Calculated properties

Compound; Case; Functional; Remark; log10(R_Cu(111)/R_SiO2) for uptake at 150 °C; log10(R_Cu(111)/R_SiO2) for uptake at 250 °C; log10(R_Cu(111)/R_SiO2) for uptake at 350 °C
bare Cu(111) versus amorphous SiO2 with 4.1 OH per nm²; initial uptake of tetrakis(ethylmethylamido)hafnium with no inhibitor, precursor at 10 Pa; transition-state theory on rev-vdW-DF2//r2SCAN+rVV10 (no better than guessing on published processes); "this method missed its lab check on sticking probabilities; first steps on ideal surfaces, not a film's selectivity; one patch of a glass that a learned potential made; the slab has a lower form; this approach missed its lab check on selectivity; uptake on Cu(111) may be too high; uptake on SiO2 may be too high"; 0.0; -0.4; -1.5